Computed values

alpha-quartz germanium(IV) oxide, B_{Ge}, charge 0, spin 1/2, about C1 symmetry, nucleus: O with 1 Ge at 1.78 Å, with the most spin | PBEsol on HSE06 geometries | isotropic ¹⁷O hyperfine coupling a -19.8 MHz | axial ¹⁷O hyperfine coupling b (A∥ = a + 2b) -124 MHz | quadrupole coupling eQVzz/h of ¹⁷O -13.1 MHz | net spin on the atom (in its Voronoi cell) 0.865 electrons
glassy SiO2, reaction Si-O + HCl → Si-Cl + H-O of one molecule with one Si-O bond, scissile bond of 1.63 Å chosen to give a low-energy product, attacked Si center 4-fold coordinated by O, departing O 2-fold by Si with a bond angle of 143° | PBE0-D3(BJ) on r²SCAN+rVV10 geometries (remark: not checked against measurements; a learned potential made the glass) | energy of the molecule beside the bond before it reacts (relative to the free gas and the empty glass) -0.45 eV
SiH2Cl2 on Co/Si-terminated CoSi(100) with 20.5 preadsorbed Co atoms/nm², in-plane cell area 1.17 nm² | rev-vdW-DF2 (remark: this method missed its lab check on clean surfaces; it may split as it lands; an adsorbed state may be short-lived; it binds differently on the clean surface) | change in adsorption energy from the clean surface (positive if weaker) 0.99 eV
the reaction Al(CH3CH(CH2)CH3)(Cp)* → Al(CH3CH(CH2)CH3)* + (Cp)* on Al/Ir-terminated IrAl(110) | rev-vdW-DF2 (remark: the saddle is mainly another motion than the bond's breaking) | Al-C distance in the transition state (breaking bond) 3.35 Å | magnitude of the transition state's imaginary frequency (rigid slab) 121 cm-1 | net Bader charge on the adsorbate in the transition state 0.71 e | zero-point correction to the forward barrier -0.03 eV
clean (111)-oriented copper surface, one impact of a neutral 25 eV Ar atom, incident along the normal, on a line that passes 1.39 Å from Cu at the top and 1.43 Å from Cu at the top, slab at 0 K, at the moment of the greatest force on the projectile | r²SCAN+rVV10 on r²SCAN geometries (remark: not checked against measurements; one trajectory, not a mean) | potential energy (relative to the slab at rest and the projectile far away) 13.00 eV
O2 adsorbed on the bare a-InGaZnO4 surface (a = amorphous), intact molecule, surface coverage 0.86 nm^-2 | HSE06-D3//r²SCAN+rVV10 (remark: not checked against measurements; one small patch, and a learned potential made the glass) | adsorption energy (negative if bound) -0.17 eV
the reaction CH3OH* → CH2OH* + H* on Ni/Si-terminated NiSi(111) | optB88-vdW//rev-vdW-DF2 (remark: the same calculation in rev-vdW-DF2 missed its lab check) | activation barrier from the adsorbed reactant 1.67 eV | energy of the transition state relative to the gas-phase reactant 0.83 eV
H/Ge(110) surface, H-covered everywhere but the reaction site, reaction SiH3Cl(g) → SiH3* + Cl* (dissociative adsorption) at two bonded surface atoms (bare Ge and bare Ge), A = 1.36 nm² per surface cell | HSE06-D3(BJ)//r²SCAN+rVV10 with a ωB97M-V cluster correction (remark: not checked against measurements) | adsorption energy before reaction (negative if bound) -0.48 eV | reaction energy (from the separated reactants to the product) -1.70 eV
Si2Cl6 on bare C-type (bixbyite) In2O3(111), intact molecule, surface coverage 0.56 nm^-2 | r²SCAN+rVV10 (remark: not checked against measurements; at best metastable, as a reacted form is lower in r2SCAN+rVV10) | adsorption energy (negative if bound) -1.04 eV
3C-carborundum, F_{i}, charge state -1, free-carrier scattering neglected, defect concentration 1 × 10²⁰ cm⁻³ | r²SCAN + T-matrix and Boltzmann transport (remark: this method missed its lab check on dopants that give free carriers; the defect's scattering is probably a little low; may not be converged in the phonon mesh) | lattice thermal conductivity at 200 K 497 W/(m K) | lattice thermal conductivity at 400 K 233 W/(m K) | lattice thermal conductivity at 600 K 157 W/(m K)
vacancy of O at the 180° domain wall on (11-20) in R3c LiNbO3, Y-type domain wall, defect charge +2, position (0.875, 0.25, 0.625) referred to the paraelectric parent's rhombohedral cell, one defect per 82 Å² in the wall plane | PBEsol on r²SCAN+rVV10 geometries (remark: not checked against measurements; uncorrected for its images' field, which can attract the wall) | barrier for the wall to step through the defect (easier direction) 0.016 eV | barrier for the wall to step through the defect (harder direction) 0.048 eV | highest overall climb for the wall to pass the defect (easier direction) 0.283 eV | highest overall climb for the wall to pass the defect (harder direction) 0.328 eV
reaction Sc(CH3NC(CH3)NCH2)(Me-amd)2* → Sc(Me-amd)2* + CH3NC(CH3)NCH2* on Sc/Si-terminated ScSi(010) (axes c < a < b), Me-amd: N,N'-dimethylacetamidinate | rev-vdW-DF2 (remark: this method puts whole depositions too far uphill; the program warned about an electronic state) | reaction energy (each species adsorbed separately) -0.38 eV
wurtzite ZnO (space group P63mc), Hf on Zn's site, charge +2, no free-carrier scattering, 1e20 defects/cm³, averaged over directions | r²SCAN + T-matrix and Boltzmann transport (remark: this method missed its lab check on dopants that give free carriers; the defect's scattering is probably a little low; the change in the bonds probably reaches beyond the atoms calculated) | lattice thermal conductivity at 300 K (free paths limited by boundaries to 20 nm) 8.69 W/(m K) | lattice thermal conductivity at 300 K (free paths limited by boundaries to 100 nm) 14.4 W/(m K) | lattice thermal conductivity at 300 K (free paths limited by boundaries to 1000 nm) 19.7 W/(m K)
clean (100) surface of TiN, tris(dimethylamino)(methyl)silane adsorbed, A = 1.16 nm² per cell | transition-state theory on optB88-vdW//r²SCAN+rVV10 (remark: not checked against measurements) | Arrhenius activation energy of molecular desorption (250 °C) 1.12 eV | log10 of the rate constant of molecular desorption in s⁻¹ (150 °C) 7.8 | log10 of the rate constant of molecular desorption in s⁻¹ (250 °C) 10.4 | log10 of the rate constant of molecular desorption in s⁻¹ (350 °C) 12.1
regular homopolar Si-Si bond near the Si4O5N2/Si(001) interface, 1.0 Å inside Si, measured from interface 1, 1 O + 3 Si bonded | TASK (remark: one site in one model; one charge is only metastable; the same calculation in HSE06 missed its lab check) | transition level above valence band of Si (+2/0) -1.04 eV
diamond cubic Si (space group Fd-3m), As on Si's site next to Zn on Si's site, charge 0, spin 1/2, about Cs symmetry | r²SCAN on HSE06 geometries | net spin on all the As atoms 0.00 electrons | net spin on all the Si atoms 0.89 electrons | net spin on all the Zn atoms 0.10 electrons